First-principles data

## α-Al₂O₃ (0001) (hydroxylated, bridging OH: 15.3 nm⁻²), Al atom (bonded to 3 N, and to O of the surface) of intact adsorbed Al(NMe2)3, adsorption density 0.73 nm⁻²
HSE06 ΔSCF on r2SCAN+rVV10 geometries results
remark: its lab check passed, but had no case like this; its calibration, in a metal, may not carry over
core-level Al 2p3/2 binding energy (from the vacuum level of the adsorbate-free surface, calibrated to one measured line): 77.34 eV